When Ni2Cu2Zn (space group R-3m) is calculated with r²SCAN, the mean density of states in a window of roughly ±0.2 eV centred on EF is 0.712 states/eV per atom, the spin polarisation in the vicinity of the Fermi level is -58.16 % and the largest local spin magnetic moment μ_spin is 0.685 Bohr magnetons.